Computed values

rutile SnO₂, N substitutional on O (N_O), with the pure elements as reservoirs by rev-vdW-DF2 with HSE06 band edges (remark: not checked against measurements) -> E_form (EF at midgap) 4.70 eV, preferred defect charge q with the electron chemical potential at mid-gap 0.00 e
HfO2 (Pca21), interstitial Si, with the pure elements as reservoirs by r²SCAN with HSE06 band edges (remark: a lower state may be missing; an unsure finite-size correction; not checked against measurements) -> E_form (EF at midgap) 2.57 eV, preferred defect charge q with the electron chemical potential at mid-gap 4 e
indium arsenide InAs, S substitutional on As (S_As), with the pure elements as reservoirs by rev-vdW-DF2 with HSE06 band edges (remark: not checked against measurements) -> E_form (EF at midgap) -0.94 eV, preferred defect charge q with the electron chemical potential at mid-gap 1 e
Si₂ON₂ (Cmc2₁), Cr substitutional on Si (Cr_Si), with the pure elements as reservoirs by rev-vdW-DF2 with HSE06 band edges (remark: not checked against measurements) -> E_form (EF at midgap) 3.10 eV, preferred defect charge q with the electron chemical potential at mid-gap 0.00 e
indium phosphide InP, Pd substitutional on In (Pd_In), with the pure elements as reservoirs by HSE (remark: a hybrid suits this metal reservoir poorly; not checked against measurements) -> E_form (EF at midgap) 1.94 eV, preferred defect charge q with the electron chemical potential at mid-gap -1 e, defect formation energy at the valence band maximum (q = +1) 1.86 eV, defect formation energy at the valence band maximum (q = 0) 2.09 eV, defect formation energy at the valence band maximum (q = -1) 2.65 eV, defect formation energy at the valence band maximum (q = -2) 3.90 eV
B-Ta₂O₅, Ti interstitial (Tiᵢ), with the pure elements as reservoirs by r²SCAN with HSE06 band edges (remark: a lower state may be missing; not checked against measurements) -> E_form (EF at midgap) -6.20 eV, preferred defect charge q with the electron chemical potential at mid-gap 4 e
calcium fluoride CaF₂ (Fm3̄m), vanadium substitutional on Ca, with the pure elements as reservoirs by rev-vdW-DF2 with HSE06 band edges (remark: not checked against measurements) -> E_form (EF at midgap) 4.27 eV, preferred defect charge q with the electron chemical potential at mid-gap 1 e
β-Si3N4 (P63/m), H on N's site, on the 2c site with 3 Si neighbours at a mean 1.73 Å, with the pure elements as reservoirs by HSE (remark: not checked against measurements) -> E_form (EF at midgap) 5.31 eV, preferred defect charge q with the electron chemical potential at mid-gap 0.00 e, defect formation energy at the valence band maximum (q = +2) 1.25 eV, defect formation energy at the valence band maximum (q = 0) 5.31 eV, defect formation energy at the valence band maximum (q = -2) 14.05 eV